compound & symmetry & system & functional & remark & surface energy [J/m²] \\
\hline
cubic zirconium nitride(110) surface & - & 8.0 Å film & PET-OMat-S (machine-learned potential) & - & 2.27 \\
bismuth oxyselenide(101) surface & I4/mmm & 11.1 Å film & LDA & doubtful: it includes the strain energy of another functional's geometry & 0.63 \\
RuRh2Co2(110) surface & I4/mmm & 3.7 Å film & PET-OMat-S (machine-learned potential) & - & 2.51 \\
MnP-type platinum silicide(100) surface & - & 5.6 Å film & GGA-PBEsol & - & 1.74 \\
B1 cesium iodide(110) surface & - & 8.1 Å film & PBE+D3(BJ) & doubtful: it includes the strain energy of another functional's geometry & 0.22 \\
Ti4MoN5(100) surface & C2/m & 4.3 Å film & PET-MAD-S 1.6 (machine-learned potential) & - & 3.00 \\
BaCd2P2 & P-3m1 & (11-20) surface, 4.5 Å film & r²SCAN & - & 0.64 \\
Fe2Co(110) surface & Cmme & 4.6 Å film & PET-OMat-S (machine-learned potential) & - & 2.57 \\
MnFeCo(100) surface & Fmm2 & 6.8 Å film & GGA-PBE & - & 2.54 \\
β-MoB2 & R-3m & (11-20) surface, 9.0 Å film & MACE-MPA-0 (machine-learned potential) & - & 3.12 \\
In2AlPAs2(010) surface & Cm & 8.2 Å film & RPBE & doubtful: it includes the strain energy of another functional's geometry & 0.45 \\
CaGaN(100) surface & P4/nmm & 5.3 Å film & GGA-PBEsol & - & 1.30 \\